Formula, Symmetry, Case, Theory, Remark, Result
otherwise uncovered germanium (001) surface with 2×1 periodicity, -, "reaction SbH2* → SbH* + H* (decomposition of an adsorbed fragment; the group's H moves to a surface Ge atom that is bonded to its site, and its Sb atom bonds to a surface Ge atom that is bonded to its site) at neighbouring atoms of two dimers in one row (Ge-SbH2 and Ge-H), A = 2.56 nm² per surface cell", rev-vdW-DF2//r2SCAN+rVV10, not checked against measurements, "reaction energy (to the product, at the best site found) -0.11 eV"
4H-SiC, P63mc, "Al on Si's site next to F on C's site, 4H polytype, charge +1, spin 1/2, on the hexagonal site of Si and the quasi-cubic site of C, about Cs symmetry, nucleus: C with 4 Si at 1.83 to 1.90 Å, 1.83 Å from the atom with the most spin, mean of 2 alike", r2SCAN on HSE06 geometries, this charge is never the stable one, net spin on the atom (in its Voronoi cell) 0.025 electrons
baddeleyite (ZrO₂), -, "iridium at the zirconium position, total spin moment of 1 μB in the -2 charge state and 0 μB in the -3 charge state", DD-r2SCAN, one charge is never the lowest (negative U), mass-weighted displacement ΔQ between the charge states (-2/-3) 2.63 amu^½ Å; largest displacement of an atom between the charge states (-2/-3) 0.14 Å
amorphous SiO₂ surface with 4.1 OH groups per square nanometer, -, "reaction O-H* + O-InEt2* → (O)2InEt* + C2H6 (later ligand exchange; following O-H* + InEt3 → O-InEt2* + C2H6; the grafted In is bonded to one O and one OH of the surface), in-plane supercell area of 1.45 nm²", rev-vdW-DF2//r2SCAN+rVV10, not checked against measurements; one patch of a glass that a learned potential made, "reaction energy (to the separated products) 0.11 eV; reaction energy (to the separated products, at the best site found) 0.05 eV; reaction energy (to the adsorbed products, before desorption) -0.12 eV; desorption energy of the gaseous product 0.23 eV"